rev-vdW-DF2 run on CH₃_ads on molybdenum (111) finished: zero-point energy change on adsorption = 0.1 eV, net Bader charge on the adsorbate = -0.53 e, work function change on adsorption (one adsorbate per 1.2 nm²) = -0.15 eV, highest harmonic wavenumber of the adsorbate = 2949 cm-1
rev-vdW-DF2 run on acetylacetone (Hacac) adsorbed on the Ru(0001) surface, Hacac: acetylacetone (enol) finished: zero-point energy change on adsorption = -0.03 eV, net Bader charge on the adsorbate = -0.66 e, work function change on adsorption (one adsorbate per 1.02 nm²) = -0.79 eV, highest harmonic wavenumber of the adsorbate = 3032 cm-1